Simulation summary

| compound | space group | system | functional | remark | result |
|---|---|---|---|---|---|
| non-crystalline In-Ga oxide of metal composition In:Ga = 1:2 | - | O atom (bonded to 2 In and 1 Ga; 2.49 Å from the defect) at an O vacancy (charge +2; the missing O was bonded to 3 In and 1 Ga; nearest metals Ga at 2.3 Å, In at 2.3 Å, In at 2.4 Å, In at 2.7 Å and Ga at 2.9 Å) | r²SCAN | not checked against measurements; a learned potential made the glass; without the cell's charged background, about 0.2 eV higher per unit of positive charge; with the core hole its sign may differ | initial-state O 1s binding-energy shift (relative to its element's mean in the defect-free film) -0.16 eV; initial-state O 1s binding-energy shift (relative to the same atom without the defect) 0.26 eV |
| 2H-WSe2 | P63/mmc | N on Se's site, net spin 1 μB at charge 0 and 0 μB at charge -1 | HISS | such barriers missed their lab check, and real ones can be far lower | Marcus capture barrier (hole capture at charge -1) 0.66 eV |
| the reaction H2O* + Cl* → HCl* + OH* on Al/Ru-terminated RuAl(110) | - | - | harmonic transition-state theory on r2SCAN+rVV10//rev-vdW-DF2 | the same calculation in rev-vdW-DF2 missed its lab check on barriers; the slab's lower magnetic state isn't used | log10 of the forward rate constant in s⁻¹ (200 °C, per site at unit coverages) 3.4; log10 of the forward rate constant in s⁻¹ (300 °C, per site at unit coverages) 5.0; log10 of the forward rate constant in s⁻¹ (400 °C, per site at unit coverages) 6.1; log10 of the backward rate constant in s⁻¹ (300 °C, per site at unit coverages) 11.5 |
| amorphous InGaZnO4 (cooled at 3 K/ps) | - | O atom (bonded to 2 Ga and 1 Zn; 3.51 Å from the defect) at interstitial H (charge -1; as a hydroxyl; nearest metals Ga at 2.4 Å, Ga at 2.4 Å, Zn at 2.6 Å, Ga at 3.2 Å and Ga at 3.3 Å) | LAK on r2SCAN geometries | such values missed their lab check; a learned potential made the glass; it may ionize in a larger cell; metals trap two of the electrons, and in HSE06 such forms are almost never as stable as charge +1 | quadrupole coupling C_Q of ¹⁷O 5.16 MHz |
| CdTe (space group F-43m) doped with 9.0×10²⁰ cm⁻³ N occupying 6.25% of the Te sublattice | - | neutral dopant repeated periodically, cell clamped at the dopant-free r2SCAN+rVV10 lattice, SO coupling ignored | HSE06 on r2SCAN geometries | this method missed its lab check | calculated change in the band gap (undoped host with as many holes in jellium) 0.003 eV; rise of the absorption edge (undoped host with as many holes in jellium) 0.398 eV; optical effective mass (undoped host with as many holes in jellium) 0.616 m_e; unscreened plasma energy (undoped host with as many holes in jellium) 1.42 eV |
| baddeleyite (ZrO2) | - | Sr(Zr)-Ge(Zr) associate, charge -1, spin 1/2, about C1 symmetry, nucleus: Sr with 7 O at 2.29 to 2.57 Å, part of the defect, 4.45 Å from the atom with the most spin | DD-PBE0 on HSE06 geometries | this charge is never the stable one | net spin on the atom (in its Voronoi cell) 0.008 electrons |
| amorphous form of Ga2O3 | - | Ga atom (bonded to 4 O; 2.99 Å from the defect) at interstitial H (charge -1; as H on metal; nearest metals Ga at 1.6 Å, Ga at 2.5 Å, Ga at 3.0 Å, Ga at 3.2 Å and Ga at 3.3 Å) | HSE06 on r2SCAN geometries | such values missed their lab check; a learned potential made the glass; usually not the lowest form at this charge; includes a lasting rearrangement of the glass | quadrupole coupling C_Q of ⁷¹Ga 13.4 MHz |
| the aqueous cleavage of the Si-N bond of Si(SiH3)3-NHSiH3 (a cluster model of silicon-rich nitride) by acid hydrolysis with H3O⁺ | - | 3 further explicit waters, etchant at 1 mol/L, associative path | LC-ωPBE-D3(BJ)/SMD//B3LYP-D4 | this method missed its lab check | Gibbs energy of the reactant complex relative to the separated reactants (25 °C) 20.5 kJ/mol; Gibbs energy of the intermediate relative to the separated reactants (adduct, 25 °C) 31.1 kJ/mol; Gibbs energy of the product complex relative to the separated reactants (25 °C) -15.5 kJ/mol |
| aqueous cleavage of the B-O bond of [B(OH)F2-OSiH3]⁻ (a cluster model of borosilicate glass) by HF with H3O⁺ | - | 3 explicit H2O added, c(etchant) = 1 mol/L, etchant parts already associated, dissociative | r2SCAN-D4/SMD//B3LYP-D4 | this method missed its lab check; the change with temperature is unreliable | log10 of the Eyring rate per bond in s⁻¹ (80 °C, 1 mol/L of preassociated etchant) 5.3 |
| reaction Mo((CH3)3CN)2(N(CH3)2)2(g) + 2 SiH4(g) → MoSi2(s) + 2 (CH3)3CNH2(g) + 2 CH3NCH2(g) + 3 H2(g) | - | - | optB88-vdW//rev-vdW-DF2 | this method missed its lab check, putting depositions too far uphill | electronic reaction energy -0.20 eV; reaction free energy with each gas at 1 bar (200 °C) -2.73 eV; reaction free energy with each gas at 1 bar (300 °C) -3.25 eV; reaction free energy with each gas at 1 bar (400 °C) -3.76 eV |
| a free-standing (100) film of 6 cation layers cut from antipolar orthorhombic (Pbca) HfO2 | - | indexed on a 10.0 × 5.2 × 5.0 Å cell, bare | LDA on r2SCAN+rVV10 geometries | not checked against measurements; it may have no barrier to the lower form; only metastable | surface energy (mean of both faces) 2.17 J/m2; energy relative to the bulk monoclinic (P21/c) phase 622.0 meV per cation; magnitude of the difference between its faces' vacuum levels 0.00 eV |
| orthorhombic TiSi2 | Cmcm | Co diffusing by the vacancy mechanism, substituting for Si, with an Si vacancy partner, cell setting a < c < b | r²SCAN | - | Bader charge of Co (in the lowest state) -0.47 e; magnetic moment of Co (in the lowest state) 0.85 μB; relaxation volume (in the lowest state) -6.5 Å³; shortest Co-Si distance (in the lowest state) 2.39 Å; shortest Co-Ti distance (in the lowest state) 2.50 Å |
| Si3N4/Si(001) interface | - | Si atom (bonded to 1 N at 1.77 Å and 3 Si at 2.36 to 2.56 Å; 2.6 Å from the defect's centre; 1.4 Å into the Si from the interface) at a Si vacancy (charge 0; 3.8 Å into the Si from the interface) in a stack | HSE06 | one small model of the interface; atoms move off their sites | intrinsic-atomic-orbital (IAO) charge of Si (ground state) 0.34 e |
| an O vacancy with added S near the interface of Al2O3 on As-terminated In0.5Ga0.5As(001) | - | 1.0 Å into the amorphous Al2O3 from interface 1, the upper As-terminated (001) face of In0.5Ga0.5As against Al2O3 | r²SCAN | one site in one model; includes a wider rearrangement of the stack; not checked against measurements | binding energy (positive if bound) relative to a free S atom (charge 0 before and after) 4.26 eV; binding energy (positive if bound) relative to a free S atom (Fermi level at the VBM of In0.5Ga0.5As) 4.26 eV; binding energy (positive if bound) relative to a free S atom (Fermi level at mid-gap of In0.5Ga0.5As) 4.26 eV; binding energy (positive if bound) relative to a free S atom (Fermi level at the CBM of In0.5Ga0.5As) 4.26 eV |
| amorphous In-Ga-Zn oxide (In:Ga:Zn = 1:3:2) | - | O atom (bonded to 3 Ga and 1 Zn; 3.07 Å from the defect) at an O vacancy holding one H (charge +1; as H on metal; the missing O was bonded to 1 Ga and 3 Zn; nearest metals Zn at 1.9 Å, Zn at 1.9 Å, Ga at 2.4 Å, Zn at 3.0 Å and Ga at 3.4 Å) | LAK on r2SCAN geometries | such values missed their lab check; a learned potential made the glass | quadrupole coupling C_Q of ¹⁷O 2.24 MHz |
| α-cristobalite SiO2(101) with 2.4 OSiMe3 and 2.4 OH per nm² | - | O atom (in a molecule with no bond to the surface; bonded to C and Hf) of intact adsorbed Hf(MeCp)2Me(OMe), coverage 0.61 per nm² | HSE06 ΔSCF on r2SCAN+rVV10 geometries | not checked against measurements; one of several forms of this termination | core-level O 1s binding-energy shift (relative to O bonded to C and Hf in gaseous Hf(MeCp)2Me(OMe)) -0.97 eV |
| orthorhombic Hf0.5Zr0.5O2 between TiN(111) electrodes | - | interstitial O (1.4 Å outside the electrode's outer plane that the polarization points towards; nearest its centre are O at 0.0 Å, Ti at 2.2 Å and Ti at 2.2 Å) in a stack | PBEsol on r2SCAN geometries | atoms' shifts narrowly missed their lab check; one small model of the interface; the stack's own moments are left out | initial-state O 1s binding-energy shift caused by the defect (one atom 3.5 Å from the defect's centre) -0.01 eV |
| the aqueous cleavage of the W-O bond of WO2(OH)-OWO2OH (a cluster model of WO3) by H2PO4⁻ | - | 3 further explicit waters, etchant at 1 mol/L, a path on which the metal first binds the new group | LC-ωPBE-D3(BJ)/SMD//B3LYP-D4 | this method missed its lab check; the change with temperature is unreliable; the metal has fewer neighbors than in many solids, so may react far more easily than its film; the metal may hold too few waters; ωB97M-V's barriers on metals are below measured ones; forms with a further bridge, which can be much lower, were left out | log10 of the Eyring rate per bond in s⁻¹ (80 °C, 1 mol/L of etchant) 6.8; log10 of the Eyring rate per bond in s⁻¹ (160 °C, 1 mol/L of etchant) 8.1 |
| reaction 7 CoSi(s) + Co(iPr-amd)2(g) → 4 Co2Si(s) + Si3N4(s) + 15/2 C(s) + 17/2 CH4(g) | - | iPr-amd: N,N'-diisopropylacetamidinate | optB88-vdW//rev-vdW-DF2 | this method missed its lab check, putting depositions too far uphill | electronic reaction energy -10.81 eV; reaction free energy with each gas at 1 bar (200 °C) -15.92 eV; reaction free energy with each gas at 1 bar (300 °C) -16.83 eV; reaction free energy with each gas at 1 bar (400 °C) -17.72 eV |
| c-BN | - | V(N)-Si(B) associate, charge 0, spin 1, about C3v symmetry, nucleus: B with 4 N at 1.55 to 1.58 Å, 2.65 Å from the atom with the most spin, mean of 6 alike | r2SCAN on HSE06 geometries | - | quadrupole coupling eQVzz/h of ¹¹B 0.15 MHz; net spin on the atom (in its Voronoi cell) 0.004 electrons |
| MoO2Cl2* on bixbyite In2O3(111) fluorinated to 10.1 F per nm² | - | molecularly adsorbed at 0.56 per nm² | r2SCAN+rVV10 | one of several forms of this termination; at best metastable, as a reacted form is lower in r2SCAN+rVV10 | net Bader charge on the adsorbate 0.02 e; vacuum level shift on adsorption 0.19 eV |
| gaseous NbMe5 | - | name: pentamethylniobium | binary-encounter-Bethe (BEB) theory on G0W0 levels//ωB97X-D3(BJ) | not checked against measurements | peak total electron-impact ionization cross section 23.3 Å²; electron energy at the peak of the ionization cross section 68 eV |
| the aqueous oxidation of the Si-H bond of SiH(SiH3)2-H (a cluster model of silicon) by HO2⁻ | - | 4 further explicit waters, etchant at 1 mol/L, multistep oxidation | ωB97M-V/SMD//B3LYP-D4 | this method missed its lab check | Gibbs energy barrier at 25 °C (largest rise from the reactants or any minimum reached first) 83.3 kJ/mol; log10 of the Eyring rate per bond in s⁻¹ (25 °C, 1 mol/L of etchant) -1.8; log10 of the second-order Eyring rate constant per bond in L mol⁻¹ s⁻¹ (25 °C, dilute limit) -1.8 |
| gaseous Se(NEtMe)2 | - | name: bis(ethylmethylamido)selenium | B2GP-PLYP-D3(BJ)//ωB97X-D3(BJ) | not checked against measurements | vertical ionization energy 7.86 eV; adiabatic electron affinity (the anion is in loosely held pieces) -0.01 eV; anion vertical detachment energy (the anion is in loosely held pieces) 2.00 eV |